Computed values

formula  symmetry  functional  result
MgNiF4  I41md  r2SCAN+U  gap slope with pressure 8.2 meV/GPa; computed gap slope with log volume -0.94 eV; computed least direct gap slope with log volume -0.94 eV; log moment slope with log volume 0.02; hydrostatic bulk modulus 114 GPa
Y8Si3PTe4  R-3m  r2SCAN+rVV10  mean Bader charge (Y) 1.74 e; mean Bader charge (Si) -2.12 e; mean Bader charge (P) -1.97 e; mean Bader charge (Te) -1.39 e
Cs2Gd2Bi2S  I4/mmm  r2SCAN+rVV10  reflectance (450 nm) 31 %; reflectance (550 nm) 35 %; reflectance (633 nm) 29 %; reflectance (650 nm) 29 %
Na4Tl3InO8  R-3m  HSE06  computed band gap with spin-orbit coupling 2.07 eV
Li4RhH4  I4/m  r2SCAN  absorption of a small sphere in water (400 to 700 nm) 25 μm²/μm³; absorption of a small sphere in water (700 to 1350 nm) 24 μm²/μm³
Hf3TaFe4  P4/mmm  r2SCAN  nearest neighbours (Ta–Fe) 2.64 Å; nearest neighbours (Hf–Fe) 2.69 Å
MnCr3P6Te2O24  P1  r2SCAN+U  nearest neighbours (P–O) 1.49 Å; nearest neighbours (Cr–O) 1.89 Å; nearest neighbours (Te–O) 1.97 Å; nearest neighbours (Mn–O) 1.98 Å
RbPbCrCl6  P312  r2SCAN+U+rVV10  field gradient Vzz (Rb) -1.40 ×10²¹ V/m²; field gradient's asymmetry (Rb) 0.00; quadrupole coupling size (Rb) 4.53 MHz; highest NQR line (Rb) 2.27 MHz; field gradient Vzz (Pb) 10.7 ×10²¹ V/m²; field gradient's asymmetry (Pb) 0.01